AlTi2C MAX phase, r2SCAN structure; LAK + Boltzmann transport with a constant mean free path (remark: the same calculation in r2SCAN missed its lab check; so anisotropic that a polycrystal's value can lie far from the mean); low-field ordinary Hall constant at 295 K for a field applied along the a direction (positive if hole-like) -3.09 ×10⁻¹⁰ m³/C; 295 K low-field ordinary Hall coefficient (B along c, electrons negative, holes positive) 2.10 ×10⁻¹⁰ m³/C; low-field ordinary Hall constant at 295 K, averaged over field directions (positive if hole-like) -1.36 ×10⁻¹⁰ m³/C
β-phase Si3N4(0001) covered by 6.0 OH and 6.0 NH per nm², reaction O-H* + Ru(acac)3 → O-Ru(acac)2* + Hacac (Ru(acac)3 = tris(acetylacetonato)ruthenium), 1.50 nm² cell; optB88-vdW//r²SCAN+rVV10 (remark: not checked against measurements; the slab has a lower form); reaction energy from the separated reactants to the adsorbed products -1.12 eV; energy of the separated products relative to the separated reactants 0.31 eV; product desorption energy 1.43 eV